Simulation summary

When gaseous Mg2(C9H21Si2)4 (C9H21Si2 has SMILES C[Si](C)(C)C=C[CH-][Si](C)(C)C) (from the crystal with space group P21, 2 formula units per primitive cell) is calculated with rev-vdW-DF2, the dipole moment is 4.43 D, the average magnesium–carbon bond length is 2.342 angstrom and the mean ligand-bridged Mg–Mg distance is 3.048 angstrom.

When VN (Fm-3m, cubic) (under [100] uniaxial tensile stress) is calculated with DFT-r2SCAN (remark: in r2SCAN the structure is unstable, or nearly so, even before it's strained; run without spin, though a magnetic state lies lower at the highest stress), the elastic strain energy per atom under a tensile strain of 1% is 1.5 meV/atom, the elastic strain energy per atom under a tensile strain of 2.5% is 8.8 meV/atom, the elastic strain energy per atom under a tensile strain of 5% is 31.5 meV/atom, the elastic strain energy per atom under a tensile strain of 7.5% is 63.8 meV/atom, the elastic strain energy per atom under a tensile strain of 10% is 101.9 meV/atom and the elastic strain energy per atom under a tensile strain of 12.5% is 143.2 meV/atom.